Simulation summary

trigonal V2CS2 [P-3m1, No. 164], S_C^{0} defect, 35-atom cell, from the pure elements / HSE06+D3(BJ) (remark: doubtful: it includes the strain energy of another functional's geometry) / formation energy E_f 0.11 eV
rhombohedral TaWS4 [R3m, No. 160], Ta_W^{0} defect, 24-atom cell, from the pure elements / GAM (remark: doubtful: it includes the strain energy of another functional's geometry) / formation energy E_f -0.75 eV
hexagonal PtCuZn3Sn2 [P63/mmc, No. 194], V_Sn^{0} defect, 42-atom cell, from the pure elements / DFT-HSE06 (remark: doubtful: it includes the strain energy of another functional's geometry) / formation energy E_f 1.13 eV
Ca2Pd3Sb4 [I4/mmm], neutral Pd interstitial, 36-atom cell, from the pure elements / DFT-PBEsol / formation energy E_f 0.15 eV
tetragonal RhZn2Ga [P4/mmm, No. 123], Rh_Zn^{0} defect, 32-atom cell, from the pure elements / DFT-PBEsol / formation energy E_f -1.15 eV
hexagonal ordered Ta0.5Nb0.5C [P-6m2, No. 187], N_i^{0} defect, 32-atom cell, from the pure elements / PET-OMat-S (machine-learned potential) / formation energy E_f 1.61 eV
MgZn6O7 [Imm2], neutral O vacancy (site 2 of 4), 28-atom cell, from the pure elements / DFT-PBEsol / formation energy E_f 4.24 eV
rhombohedral Pt2Cu4Al9 [R3, No. 146], V_Al^{0} defect (site 5 of 5), 30-atom cell, from the pure elements / DFT-HSE06 (remark: doubtful: it includes the strain energy of another functional's geometry) / formation energy E_f 1.30 eV
orthorhombic Tl2PdClBr3 [Amm2, No. 38], Cl_Tl^{0} defect, 28-atom cell, from the pure elements / DFT-r2SCAN / formation energy E_f 2.85 eV
In2SeS [P-3m1], neutral In vacancy (next to 1 In and 3 Se), 32-atom cell, from the pure elements / PET-OMat-S+D3(BJ) (machine-learned potential) / formation energy E_f 2.68 eV
orthorhombic Ti2PtPd [Cmmm, No. 65], O_i^{0} defect, 32-atom cell, from the pure elements / DFT (LDA) (remark: doubtful: it includes the strain energy of another functional's geometry) / formation energy E_f -4.26 eV
monoclinic Ga6NAs4Sb [Cm, No. 8], H_i^{0} defect, 36-atom cell, from the pure elements / DFT-HSE06 (remark: doubtful: it includes the strain energy of another functional's geometry) / formation energy E_f -0.37 eV
Hf2SiAsTe2, V_Si^{0} defect in a sheet, 54-atom cell, from the pure elements / DFT-PBEsol / formation energy E_f 1.10 eV
tetragonal Sc5In2Al [I4/mmm, No. 139], V_Sc^{0} defect (next to 2 Al, 4 In and 6 Sc), 32-atom cell, from the pure elements / DFT-HSE06 (remark: doubtful: it includes the strain energy of another functional's geometry) / formation energy E_f 1.34 eV
rhombohedral Ti8C4N3O [R-3m, No. 166], O_i^{0} defect, 32-atom cell, from the pure elements / DFT-HSE06 (remark: doubtful: it includes the strain energy of another functional's geometry) / formation energy E_f 2.08 eV
Hf4ZrSTe9, V_Hf^{0} defect (site 2 of 4) in a sheet, 30-atom cell, from the pure elements / rev-vdW-DF2 (remark: doubtful: it includes the strain energy of another functional's geometry) / formation energy E_f 4.17 eV
Sn2GeSiO8 [Imm2], neutral F interstitial, 36-atom cell, from the pure elements / DFT-PBEsol / formation energy E_f 1.53 eV
hexagonal Zr6MnIn2 [P-62m, No. 189], V_Zr^{0} defect (14-fold site), 27-atom cell, from the pure elements / DFT-PBEsol / formation energy E_f 3.09 eV
hexagonal MgGdIn [P-62m, No. 189], Ar_i^{0} defect, 27-atom cell, from the pure elements / DFT-r2SCAN (remark: doubtful: it includes the strain energy of another functional's geometry) / formation energy E_f 5.33 eV
VMo5Ge2 [P-4m2], neutral O interstitial, 32-atom cell, from the pure elements / DFT-PBEsol / formation energy E_f 0.80 eV
monoclinic Rh5NiIn6 [P2/m, No. 10], Ni_In^{0} defect (next to 6 In, 2 Ni and 6 Rh), 24-atom cell, from the pure elements / DFT-r2SCAN / formation energy E_f 1.32 eV
Mg14ZnSi [P-6m2], neutral Mg vacancy (next to 10 Mg and 2 Si), 32-atom cell, from the pure elements / r2SCAN+rVV10 (remark: doubtful: it includes the strain energy of another functional's geometry) / formation energy E_f 0.74 eV
TiTa6W5 [Immm], neutral Ti-on-W antisite (site 1 of 3), 24-atom cell, from the pure elements / rev-vdW-DF2 (remark: doubtful: it includes the strain energy of another functional's geometry) / formation energy E_f 0.35 eV
TaVO5 [Pmc21], neutral V-on-Ta antisite, 28-atom cell, from the pure elements / SCAN+rVV10 (remark: doubtful: it includes the strain energy of another functional's geometry) / formation energy E_f 1.63 eV
tetragonal NaAlSi [P4/nmm, No. 129], Al_Si^{0} defect, 24-atom cell, from the pure elements / WC (remark: doubtful: it includes the strain energy of another functional's geometry) / formation energy E_f 0.73 eV
orthorhombic NbW2MoS8 [Pmm2, No. 25], V_W^{0} defect (site 1 of 2), 24-atom cell, from the pure elements / SevenNet-0 (machine-learned potential) (remark: doubtful: it includes the strain energy of another functional's geometry) / formation energy E_f 4.36 eV
orthorhombic Ga3AlP2As2 [Fmm2, No. 42], As_P^{0} defect, 32-atom cell, from the pure elements / PET-OMat-S (machine-learned potential) / formation energy E_f 0.20 eV
trigonal Mg4SnSiO8 [P3m1, No. 156], V_Mg^{0} defect (site 2 of 2), 42-atom cell, from the pure elements / DFT-PBEsol / formation energy E_f 10.21 eV
Y3PtAuAgIn3 [P3], neutral In interstitial, 27-atom cell, from the pure elements / optPBE-vdW (remark: doubtful: it includes the strain energy of another functional's geometry) / formation energy E_f 2.80 eV
monoclinic W2Mo3S4Se6 [Cm, No. 8], Se_W^{0} defect (next to 2 S and 4 Se), 30-atom cell, from the pure elements / rMS-RPBEl (remark: doubtful: it includes the strain energy of another functional's geometry) / formation energy E_f 5.26 eV
rhombohedral Ca2RuZn3 [R-3m, No. 166], Ca_Ru^{0} defect, 24-atom cell, from the pure elements / SevenNet-0 (machine-learned potential) / formation energy E_f 0.61 eV
tetragonal La2Pt3NiSi4 [P-4m2, No. 115], V_Pt^{0} defect (4-fold site), 30-atom cell, from the pure elements / PET-OMAD-S (machine-learned potential) / formation energy E_f 2.57 eV